DFT results

When B19 VPt [Pmma] (+1.6% uniaxial strain along [010], other dimensions held) is calculated with r2SCAN meta-GGA, the avg. NN distance r_NN is 2.673 angstrom, the shortest Pt–neighbor distance in the first coordination shell is 2.673 angstrom and the longest Pt bond length in the first coordination shell is 2.794 angstrom.
We ran r2SCAN meta-GGA on AuPd [P-6m2] (on the lattice of PtPd) and found that its avg. NN distance r_NN is 2.738 angstrom and its mean distance between the gold site and the 12 closest atoms is 2.782 angstrom.